Simulation summary

When Rh<sub>2</sub>Fe<sub>2</sub>Ba<sub>2</sub>SbAs<sub>3</sub> (No. 5) is calculated with PBEsol+DMFT, the calculated band-gap energy is 0.00 eV.